Simulation summary

MgTlInCl₄ in Cm, monoclinic
functional: LDA
remark: doubtful: it includes the strain energy of another functional's geometry
energy of mixing from MgTl2Cl4 and MgIn2Cl4 in the C2/m structure: 1.184 meV/atom